{"compound": "monoclinic HfO₂", "space_group": "No. 14", "system": "vacancy–Ti defect pair (V_O–Ti_Hf), charge -2, spin 1, on the O site with 4 Hf at a mean 2.20 Å, about C1 symmetry, nucleus: Hf with 6 O at 2.05 to 2.26 Å, 3.25 Å from the atom with the most spin", "method": "HSE", "remark": "hardly checked against measurements for such a metal; the isotropic part lacks core polarization", "isotropic ¹⁷⁷Hf hyperfine coupling a [MHz]": -8.16, "axial ¹⁷⁷Hf hyperfine coupling b (A∥ = a + 2b) [MHz]": 0.86}